First-principles data

a-InGaZnO<sub>4</sub> obtained at a quenching rate of 270 K ps⁻¹, O atom (bonded to 2 In, 1 Ga and 1 Zn; 2.45 Å from the defect) at an O vacancy holding one H (charge -1; as H on metal; the missing O was bonded to 1 In and 2 Ga; nearest metals Ga at 1.7 Å, Ga at 1.8 Å, In at 2.5 Å, Ga at 3.4 Å and Zn at 3.4 Å) by HSE06 on r²SCAN geometries (remark: such values missed their lab check; a learned potential made the glass; metals trap two of the electrons, and in HSE06 such forms are almost never as stable as charge +1; includes a lasting rearrangement of the glass) → electric quadrupole coupling constant C_Q of the O-17 nucleus 2.54 MHz
amorphous 2:1:2 indium-gallium-zinc oxide, O atom (neighbours Ga at 1.87 Å (which has 5 O), Zn at 1.97 Å (4 O), In at 2.23 Å (5 O), In at 2.31 Å (6 O); 2.96 Å from the defect) at an O vacancy (charge 0; the missing O was bonded to 2 In and 2 Zn; nearest metals Zn at 1.6 Å, Zn at 1.7 Å, In at 1.9 Å, In at 2.6 Å and Ga at 3.4 Å) by r2SCAN meta-GGA (remark: such values missed their lab check; a learned potential made the glass) → electric quadrupole coupling constant C_Q of the O-17 nucleus -1.72 MHz, electric field gradient asymmetry parameter 0.78
In-Zn-O in the amorphous phase (In:Zn at. ratio 1:3), O atom (neighbours In at 2.10 Å (which has 5 O), Zn at 2.14 Å (4 O), In at 2.16 Å (5 O), In at 2.20 Å (6 O); 2.87 Å from the defect) at an O vacancy holding one H (charge +1; as H on metal; the missing O was bonded to 2 In and 2 Zn; nearest metals In at 2.1 Å, Zn at 2.2 Å, In at 2.5 Å, Zn at 2.7 Å and Zn at 2.7 Å) by r2SCAN meta-GGA (remark: such values missed their lab check; a learned potential made the glass) → electric quadrupole coupling constant C_Q of the O-17 nucleus 3.31 MHz, electric field gradient asymmetry parameter 0.58
amorphous 10:1:1 indium-gallium-zinc oxide, O atom (bonded to 3 In and 1 Zn at 2.02 to 2.19 Å), sample 4, generated by quenching, no defect introduced by r2SCAN meta-GGA (remark: such values missed their lab check; a learned potential made the glass) → electric quadrupole coupling constant C_Q of the O-17 nucleus -2.46 MHz, electric field gradient asymmetry parameter 0.60
amorphous 1:3:2 indium-gallium-zinc oxide, O atom (bonded to 2 Ga and 1 Zn; 3.20 Å from the defect) at interstitial H (charge -1; as H on metal; nearest metals Zn at 1.6 Å, Ga at 1.8 Å, Zn at 2.8 Å, Zn at 2.9 Å and Ga at 2.9 Å) by LAK on r²SCAN geometries (remark: such values missed their lab check; a learned potential made the glass; usually not the lowest form at this charge) → electric quadrupole coupling constant C_Q of the O-17 nucleus 4.99 MHz
amorphous 1:3:6 indium-gallium-zinc oxide, O atom (bonded to 2 Ga and 2 Zn at 1.87 to 2.15 Å), sample 2, generated by quenching, no defect introduced by LAK on r²SCAN geometries (remark: such values missed their lab check; a learned potential made the glass) → electric quadrupole coupling constant C_Q of the O-17 nucleus -2.36 MHz
amorphous 2:1:1 indium-gallium-zinc oxide, O atom (bonded to 1 In, 1 Ga and 1 Zn; 3.82 Å from the defect) at interstitial H (charge -1; as a hydroxyl; nearest metals In at 2.6 Å, In at 2.6 Å, Ga at 2.6 Å, In at 3.0 Å and In at 3.1 Å) by r2SCAN meta-GGA (remark: such values missed their lab check; a learned potential made the glass; it may ionize in a larger cell; metals trap two of the electrons, and in HSE06 such forms are almost never as stable as charge +1; includes a lasting rearrangement of the glass) → electric quadrupole coupling constant C_Q of the O-17 nucleus 5.46 MHz, electric field gradient asymmetry parameter 0.52
amorphous 3:1:1 indium-gallium-zinc oxide, O atom (bonded to 2 In and 2 Zn; 3.37 Å from the defect) at interstitial H (charge +1; as a hydroxyl; nearest metals In at 2.4 Å, In at 2.8 Å, Zn at 2.8 Å, In at 2.8 Å and In at 2.9 Å) by LAK on r²SCAN geometries (remark: such values missed their lab check; a learned potential made the glass) → electric quadrupole coupling constant C_Q of the O-17 nucleus -3.22 MHz